Computed values

compound & system & method & remark & quadrupole coupling C_Q of ¹⁷O [MHz] \\
\hline
InGaZnO$_4$ (amorphous, low density, 5.53 g/cm³) & O atom (bonded to 1 In, 1 Ga and 2 Zn; 3.26 Å from the defect) at an O vacancy holding one H (charge +1; as H on metal; the missing O was bonded to 1 In and 2 Zn; nearest metals Zn at 1.5 Å, Zn at 1.6 Å, In at 2.5 Å, Ga at 2.9 Å and Zn at 3.4 Å) & LAK on r2SCAN geometries & such values missed their lab check; a learned potential made the glass & -3.08 \\